First-principles data

Crystal & Space group & Case & Theory & Remark & Result \\
\hline
hydroxylated bixbyite Y2O3(111) substrate with 3.1 × 10¹⁴ bridging OH groups/cm² & - & surface Y atom (bonded to 5 O, and to O of the adsorbate; 1.2 Å below the adsorbate-free surface's top heavy atom) beside the adsorbed product of the step OH* + CF3COOH → O2CCF3* + H2O, adsorbed at a surface density of 0.52 × 10¹⁴ per cm² & r2SCAN ΔSCF on r2SCAN+rVV10 geometries & its lab check passed, but had no case like this; the product may have lower forms; less sure for a transition metal in a compound & Y 3d5/2 core-level shift with respect to the substrate line 0.66 eV; initial-state part of BE(Y 3d5/2) − BE(substrate Y 3d5/2) 0.57 eV; final-state component of the Y 3d5/2 CLS (referenced to the substrate line) 0.09 eV \\
amorphous Ga-Zn-O with Ga:Zn = 1:5 & - & O atom (bonded to 4 Zn; 3.71 Å from the defect) at interstitial H (charge +1; as a hydroxyl; nearest metals Zn at 2.4 Å, Zn at 2.6 Å, Zn at 3.1 Å, Ga at 3.1 Å and Zn at 3.1 Å) & r2SCAN & such values missed their lab check; a learned potential made the glass & NQCC C_Q for ¹⁷O -1.58 MHz; quadrupole asymmetry parameter η 0.21 \\
hexagonal GaN & - & Cd incorporated on the Ga sublattice neighboring Mn incorporated on the Ga sublattice (Cd(Ga)–Mn(Ga)), most stable configuration of each charge state & HSE06 & not checked against measurements & ΔE_f (q = 0) at a hydrostatic volume change ΔV/V_0 = -1.5% 140 meV; ΔE_f (q = 0) at a hydrostatic volume change ΔV/V_0 = +1.5% -138 meV; change in defect formation energy at -2% biaxial strain in the (001) plane for charge state 0 345 meV; change in defect formation energy at +2% biaxial strain in the (001) plane for charge state 0 -376 meV; strain-induced shift in formation energy for the lowest-energy defect orientation, uniaxial stress along [100], -1% strain, q = 0 29 meV; strain-induced shift in formation energy for the lowest-energy defect orientation, uniaxial stress along [100], +1% strain, q = 0 -101 meV \\
N at the (114)[1-10] Σ9 STGB of fcc Ir & - & interstitial, 3.19 solute atoms/nm² & r2SCAN + Landauer transport & this method missed its lab check on pure metals' clean boundaries; a lower structure may exist; may not be converged & RA_doped − RA_clean 0.063 fΩ m²; AR 0.613 fΩ m²; average reflection probability R 55.7 %; areal Landauer conductance 0.9089 ×10¹⁵ S/m² \\
4H-SiC & P63mc, no. 186 & Mg incorporated on the Si sublattice neighboring Mg incorporated on the Si sublattice (Mg(Si)–Mg(Si)), hexagonal and quasi-cubic Si sites, net spin 2 μB at charge 0 and 3 μB at charge -1, metastable configuration at charge -1 & r2SCAN & the spin is unsure; may be a broken-symmetry spin state & offset ΔQ of the potential energy curve minima for charge states 0 and -1 0.88 amu^½ Å; largest single-atom relaxation between charge states 0 and -1 0.08 Å \\
corundum (Al2O3) & - & Ta interstitial (Ta(i)), charge +1, spin 1, about S6 symmetry, nucleus: O with 4 Al at 1.84 to 1.98 Å, 4.29 Å from the atom with the most spin, mean of 6 alike & r2SCAN on HSE06 geometries & the sign means little, as η is near 1 & nuclear quadrupole coupling constant of ¹⁷O 2.09 MHz \\
Rh & Fm-3m, no. 225 & [1-12]-oriented step edge on the (110) face, vicinal model: unreconstructed (7 5 -1), single-height steps, terrace width = 6.5 Å & PBEsol & - & E_step(unrelaxed) − E_step(relaxed) per step period 16 meV; number of extra broken bonds per step period relative to the terraces (3.20 Å cutoff) 1; period along the step edge 4.62 Å; h_step 1.33 Å \\
subsurface interstitial F under the Si-terminated C49-TiSi2(021) surface & - & axes a < c < b, the most weakly bound atom of an adsorbed layer of 4.9 F atoms/nm² (4 per cell), with the others left on the surface, most stable site up to 2.37 Å deep & rev-vdW-DF2 & the real surface would probably be partly covered by its own adatoms; metastable, as a structure with a displaced host atom lies over 1 eV lower & height h of F above the top atoms of the bare surface -2.59 Å; d_min(F–Si) 1.74 Å; d_min(F–Ti) 2.09 Å; distance from F to its nearest F neighbor in the adlayer 3.74 Å; partial charge on F from Bader analysis -0.98 e \\
Co substituting for Ru at the metastable form of the coincidence interface of RuAl(110) with O-terminated α-quartz SiO2(0001) & - & substitutional solute on the Ru sublattice at 0.7 Å from the interfacial plane, 1.26 nm² per solute, 10:6 supercell matching, rotation 0°, in-plane strain in SiO2 of 1.1% and -1% & r2SCAN & not checked against measurements; an idealized interface, with no sites tried inside the SiO2; the partner has distorted; the clean interface may be only metastable; the host has moments that may be an artifact; the interface was relaxed in a higher electronic state & solute segregation energy, referenced to a substitutional site in bulk RuAl (negative values favour segregation) -0.47 eV \\
fluorinated (-111) face of monoclinic-phase HfO2 carrying 18.3 fluorine atoms per square nanometer & - & surface Hf atom (bonded to 3 O and 4 F, and to O of the adsorbate; 2.2 Å below the adsorbate-free surface's top heavy atom) beside intact adsorbed dicobalt hexacarbonyl tert-butylacetylene, adsorbed at a surface density of 0.76 × 10¹⁴ per cm² & r2SCAN+rVV10 & the surface is metastable, as it has a lower form; a bond of the surface opens & shortest Hf–O bond length 1.95 Å; d_max(Hf–O) 2.26 Å; shortest Hf–F bond length 2.04 Å; d_max(Hf–F) 2.38 Å; distance from surface Hf to the bonded O atom of the adsorbate 2.42 Å \\
amorphous In-Zn-O with In:Zn = 5:1 & - & O atom (bonded to 3 In at 2.07 to 2.14 Å), defect-free, melt-quenched sample 4 & LAK on r2SCAN geometries & such values missed their lab check; a learned potential made the glass & NQCC C_Q for ¹⁷O 4.87 MHz \\
near-interface Si vacancy in SiO2/Si0.75Ge0.25(001) with the Si0.75Ge0.25 strained to match Si & - & 0.9 Å inside Si0.75Ge0.25 measured from interface 1, 2 O + 2 Si first neighbours, Fermi energy at the top of the Si0.75Ge0.25 valence band, μ_Si referenced to Si & r2SCAN & one site in one model; the defect moves or rebonds away from this site; includes a wider rearrangement of the stack; not converged with the cell's size; not checked against measurements & formation energy (q = 0) 1.48 eV \\
isolated Co adatom on Al(111) with 25% Ir in the top layer & - & - & r2SCAN+rVV10 & this method missed its lab check on metal adatoms; a lower site may have been missed; probably depends on the cell's size; the added element's arrangement is assumed; one such structure, met by chance & adsorption energy of the atom from vacuum, after it has incorporated into or reconstructed the surface -6.544 eV \\
Hf0.5Zr0.5O2 in the tetragonal P42/nmc phase with 3.12% magnesium and 6.25% tantalum substitution on the cation sublattice & - & relaxed lattice parameters and positions (zero stress), one Zr15Hf14Ta2MgO64 SQS, no configurational averaging & HSE06 & the same calculation in r2SCAN+rVV10 missed its lab check; the tetragonal cell is distorted, and is tetragonal only on average; functionals disagree widely & average clamped static dielectric constant 39.3; smallest principal static relative permittivity, strain-clamped 19.0; intermediate principal value of the clamped static dielectric tensor 45.9; highest principal static relative permittivity at constant strain 53.0 \\
amorphous In-Ga oxide (In:Ga = 3:1) & - & O atom (bonded to 2 In and 1 Ga at 1.82 to 2.20 Å), defect-free, quenched sample 7 & r2SCAN with semicore states & such values missed their lab check; a learned potential made the glass & NQCC C_Q for ¹⁷O 3.66 MHz \\
polar-oriented GaN with Si3N4 overlayers & - & Si atom (bonded to 4 N at 1.77 to 1.91 Å; 3.5 Å from the defect's centre; 1.4 Å into the amorphous Si3N4 from the interface at the N face (000-1) of GaN) at interstitial H (charge +1; 0.2 Å into the amorphous Si3N4 from the interface at the N face (000-1) of GaN) in a stack & HSE06 ΔSCF & atoms' shifts narrowly missed their lab check; one small model of the interface; the frozen core made Si's shifts 12% too large in test molecules & Si 2p CLS vs. the same atom with the defect absent 0.32 eV \\